Computed values

Compound, Symmetry, Case, Theory, Remark, Result
intermetallic Ru3Sn7, "Im-3m, no. 229", at the r2SCAN equilibrium geometry, r2SCAN + spin-orbit coupling + Boltzmann transport with a constant relaxation time, the same calculation in r2SCAN missed its lab check on Hall coefficients for a constant mean free path, ordinary weak-field Hall coefficient at 295 K (negative if electron-like) 10.8 ×10⁻¹⁰ m³/C
titanium iridium silicide TiIrSi, "Pnma, no. 62", r2SCAN-optimized geometry with lattice parameters b < a < c, r2SCAN + Boltzmann transport with a constant relaxation time, this method missed its lab check on Hall coefficients for a constant mean free path; a component's sign depends on the scattering that is assumed, ordinary weak-field Hall coefficient at 295 K (negative if electron-like) (field along a) -1.36 ×10⁻¹⁰ m³/C; ordinary weak-field Hall coefficient at 295 K (negative if electron-like) (field along b) -0.972 ×10⁻¹⁰ m³/C; ordinary weak-field Hall coefficient at 295 K (negative if electron-like) (field along c) -1.22 ×10⁻¹⁰ m³/C; ordinary weak-field Hall coefficient at 295 K (negative if electron-like) (averaged over directions) -1.19 ×10⁻¹⁰ m³/C